Simulation summary

Crystal & Case & Method & Remark & Initial-state O 1s core-level binding energy shift relative to the O average in the defect-free film [eV] & ΔE_B(O 1s, initial state) with respect to the same site in the defect-free cell [eV] \\
\hline
low-density amorphous structure of InGaZnO4 at 4.75 grams per cubic centimetre & O atom (bonded to 2 In and 1 Ga; 3.75 Å from the defect) at an O vacancy holding one H (charge -1; as H on metal; the missing O was bonded to 3 In; nearest metals In at 1.6 Å, In at 1.9 Å, In at 2.1 Å, Zn at 3.0 Å and Zn at 3.3 Å) & r2SCAN & not checked against measurements; a learned potential made the glass; it may ionize in a larger cell; metals trap two of the electrons, and in HSE06 such forms are almost never as stable as charge +1; without the cell's charged background, about 0.2 eV higher per unit of positive charge; with the core hole its sign may differ & -0.74 & -0.30 \\